Crystal  Space group  Method  Result
GaBP2  P-4m2  PET-OMAD-S (machine-learned potential)  Hill-averaged shear modulus G_H 70.88 GPa; VRH-averaged elastic modulus E 176.3 GPa; maximum zone-centre vibrational frequency of the computational cell 663.5 cm⁻¹; Poisson's ratio (Voigt–Reuss–Hill average) 0.244; polycrystalline longitudinal sound velocity 7.385 km s⁻¹; polycrystalline transverse sound velocity 4.298 km s⁻¹
SrCa3S4  Pm-3m  PET-OMAD-S (machine-learned potential)  enthalpy of formation -2.2 eV atom⁻¹